At the SevenNet-l3i5 (machine-learned potential) level, cubic Pt3O4 (space group Pm-3n, #223) (-1% uniaxial strain along [001]) shows a mean atomic volume of 13.0 Å^3/atom.
According to PET-OMat-S (machine-learned potential), Cu2GaAlSe4 (space group Ama2) has a mean atomic volume of 22.5 Å^3/atom.